Formula, Symmetry, Case, Functional, Remark, Result
Rh2Sb, "Pnma, orthorhombic", "neutral Sb monovacancy, 24 atoms/cell", r2SCAN, -, density of states within about 0.4 eV of the Fermi level 0.807 states/eV per atom
Sr3Cd4La, "P4/mmm, tetragonal", -, r2SCAN, -, density of states within about 0.4 eV of the Fermi level 0.770 states/eV per atom
Sr2AuAg3Al4, "C222, orthorhombic", -, vdW-DF-cx, -, density of states within about 0.4 eV of the Fermi level 0.485 states/eV per atom
AlB2-type TiB2, P6/mmm, "Nb substituting for Ti, 6.25% Nb", r2SCAN, -, density of states within about 0.4 eV of the Fermi level 0.156 states/eV per atom
RuB2, "Pmmn, orthorhombic", -, LDA, -, density of states within about 0.4 eV of the Fermi level 0.259 states/eV per atom
PdCuSn, "I4/mmm, tetragonal", "neutral antisite Sn on the Pd sublattice, 30 atoms/cell", PBEsol, -, density of states within about 0.4 eV of the Fermi level 0.330 states/eV per atom
BaIn6Al2, "P4/mmm, tetragonal", -, MS-B86bl, -, density of states within about 0.4 eV of the Fermi level 0.514 states/eV per atom
Y3Si2, "P4/mbm, tetragonal", "neutral He in an interstitial position, 30 atoms/cell", mBEEF, -, density of states within about 0.4 eV of the Fermi level 0.724 states/eV per atom
BaCu3S3, "R-3, rhombohedral", "substitutional I impurity at the S site, 1 in every 12 substituted", r2SCAN, "doubtful: the average over energy may be far from the value at the Fermi level itself, and can even change the other way", density of states within about 0.4 eV of the Fermi level 0.511 states/eV per atom
Sr3NiAl3Ge2, "P31m, trigonal", "neutral Ge monovacancy, 27 atoms/cell", r2SCAN, -, density of states within about 0.4 eV of the Fermi level 0.399 states/eV per atom
Ti10Ga6C, "P-31m, trigonal", -, HSE06, -, density of states within about 0.4 eV of the Fermi level 0.596 states/eV per atom; shear modulus (Hill average) 87.81 GPa; Young's modulus (Hill average) 216.9 GPa; elastic constant C11 265.6 GPa; elastic constant C12 88.59 GPa; elastic constant C13 76.39 GPa
TiNi7, Fm-3m, "neutral Ni vacancy (next to 10 Ni and 2 Ti), 32-atom cell", r2SCAN, -, density of states within about 0.4 eV of the Fermi level 0.956 states/eV per atom; spin polarisation near the Fermi level -60.52 %; net spin moment of the cell 11.88 μB; largest spin moment on one atom 0.977 μB
Pt2AgS4, "I41/amd, tetragonal", "substitutional Cl impurity at the S site, 1 in every 16 substituted", HSE12s, -, density of states within about 0.4 eV of the Fermi level 0.165 states/eV per atom
Hf13Re2Te10, I4, far pair, LDA, -, density of states within about 0.4 eV of the Fermi level 0.464 states/eV per atom
Au5In8Sb2, Cm, "neutral In vacancy (site 4 of 8), 45-atom cell", PBEsol, doubtful, density of states within about 0.4 eV of the Fermi level 0.335 states/eV per atom
La2Zn2In, "P4/mbm, tetragonal", "neutral In monovacancy, 30 atoms/cell", PBEsol, -, density of states within about 0.4 eV of the Fermi level 0.836 states/eV per atom